Calculated properties

Crystal & Symmetry & Case & Functional & DOS within ~0.2 eV of E_F [states/eV per atom] \\
\hline
cubic PdPt7 & Fm-3m, #225 & biaxially strained by +0.75% in the (001) plane & DFT-LDA & 1.919 \\
orthorhombic W6S3O & Amm2, #38 & - & r²SCAN+rVV10 & 0.710 \\